{"compound": "Zn5Ga", "space_group": "P4/mmm", "method": "DFT (r2SCAN)", "wavelength (dip in reflectance) [nm]": 460, "reflectance (dip in reflectance) [%]": 83}
{"compound": "TiP-type zirconium monoarsenide", "method": "DFT (r2SCAN)", "wavelength (dip in reflectance) [nm]": 440, "reflectance (dip in reflectance) [%]": 38}
{"compound": "La3 Se8 Y5", "space_group": "#166", "method": "r2SCAN+rVV10", "wavelength (dip in reflectance) [nm]": 400, "reflectance (dip in reflectance) [%]": 6}
{"compound": "Ga3 Ge2 Ir1 La3", "space_group": "#189", "method": "DFT (r2SCAN)", "wavelength (dip in reflectance) [nm]": 630, "reflectance (dip in reflectance) [%]": 50}